First-principles data

A pair of N atoms occupying interstitial sites in Mo (Im-3m) (108-site supercell, 2.83 Å apart, sharing 2 host neighbours, each N beside 6 Mo) was studied in r2SCAN, where its change in the relaxation volume on pairing equals -0.8 Å³, its largest displacement of a host atom equals 0.39 Å, its Bader charge of N equals -1.50 e and its shortest N-Mo distance equals 1.96 Å.

Within r2SCAN, the Mn-Mn pair (Mn on Cu's site) in Cu (Fm-3m) (108-site supercell, 3.55 Å apart, on lattice sites 3.57 Å apart, sharing 4 host neighbours, parallel moments) is found to have a change in the relaxation volume on pairing of -0.2 Å³, a largest displacement of a host atom of 0.05 Å, a Bader charge of Mn of 0.72 e, a shortest Mn-Cu distance of 2.55 Å and a displacement of Mn off the lattice site of 0.01 Å.

The H-O pair (interstitial H and O off-centre on a vacant Ni site) in NiAl (Pm-3m) (CsCl type structure, 108-site supercell, 2.09 Å apart, sharing no host neighbours, H beside 1 Ni, O beside 4 Al and 1 Ni) was studied in r2SCAN, where its change in the relaxation volume on pairing equals -0.7 Å³, its largest displacement of a host atom equals 0.32 Å, its Bader charge of H equals -0.66 e, its shortest H-Ni distance equals 1.52 Å, its Bader charge of O equals -1.70 e and its shortest O-Al distance equals 1.95 Å.

The H-N pair (interstitial H and interstitial N) in Nb (Im-3m) (108-site supercell, 3.38 Å apart, sharing 1 host neighbour, H beside 4 Nb, N beside 6 Nb) was studied in r2SCAN, where its change in the relaxation volume on pairing equals -0.2 Å³, its largest displacement of a host atom equals 0.40 Å, its Bader charge of H equals -0.68 e, its shortest H-Nb distance equals 1.91 Å, its Bader charge of N equals -1.71 e and its shortest N-Nb distance equals 2.04 Å.

Within r2SCAN, the Cu-Cl pair (Cu on Ru's site and Cl off-centre on a vacant Ru site) in Ru (P63/mmc) (96-site supercell, 2.73 Å apart, on lattice sites 2.65 Å apart, sharing 2 host neighbours, Cl beside 4 Ru) is found to have a change in the relaxation volume on pairing of -0.3 Å³, a largest displacement of a host atom of 0.08 Å, a Bader charge of Cu of 0.08 e, a shortest Cu-Ru distance of 2.61 Å, a displacement of Cu off the lattice site of 0.07 Å and a Bader charge of Cl of -0.49 e.

Within r2SCAN, the Cl-O pair (Cl off-centre on a vacant Ir site and O off-centre on a vacant Ir site) in Ir (Fm-3m) (108-site supercell, 4.36 Å apart, on lattice sites 4.72 Å apart, sharing no host neighbours, Cl beside 3 Ir, O beside 3 Ir) is found to have a change in the relaxation volume on pairing of 0.3 Å³, a largest displacement of a host atom of 0.13 Å, a Bader charge of Cl of -0.30 e, a shortest Cl-Ir distance of 2.35 Å, a displacement of Cl off the lattice site of 0.58 Å and a Bader charge of O of -0.80 e.